DFT results

When RbYSe2 (#194) is calculated with r2SCAN meta-GGA, the ΔHf is -2.0 eV atom⁻¹. When SiH2Cl2 (#36) is calculated with r²SCAN+D4, the ΔHf is -0.7 eV atom⁻¹. When PaTaN3 (#62) is calculated with r2SCAN meta-GGA, the ΔHf is -1.6 eV atom⁻¹. We ran r2SCAN meta-GGA on Ba2FeSbO6 (P3m1) and found that its ΔHf is -2.3 eV atom⁻¹. We ran DFT (PBEsol) on RbTlS (C2/m) and found that its ΔHf is -0.7 eV atom⁻¹. We ran r²SCAN+rVV10 on KNbI6 (#148) and found that its ΔHf is -0.8 eV atom⁻¹. When Li2BaSrBr6 (#6) is calculated with BEEF-vdW, the ΔHf is -2.0 eV atom⁻¹. We ran r²SCAN+U on CrO(SO4) (#2) and found that its ΔHf is -1.7 eV atom⁻¹.